Computed values

According to DFT-PBEsol, a Ru2Ni(11-20) slab (P-3m1) (6.6 Å thick) has an E_vac − E_F of 4.6 eV.
At the DFT-PBEsol level, a B11 TiAg(110) slab (8.1 Å thick) shows an E_vac − E_F of 4.0 eV.